Calculated properties

When Rh on Hf's site in HfZrO4 [Pc] (polar orthorhombic phase, Hf and Zr in alternate (001) planes, charge -2, spin 1/2, about C1 symmetry, nucleus: Rh with 5 O at 2.08 to 2.26 Å, part of the defect and with the most spin) is calculated with HSE06 (remark: transition-metal guests' couplings missed their lab check; the orbital term is left out, and may be large), the principal component of the ¹⁰³Rh A tensor smallest in absolute value is 18.5 MHz, the second-largest-magnitude principal value of the ¹⁰³Rh hyperfine tensor is 40.6 MHz, the largest-magnitude principal value of the ¹⁰³Rh hyperfine tensor is -41.0 MHz and the core-polarization contribution to the ¹⁰³Rh Fermi-contact hyperfine term is 15.1 MHz.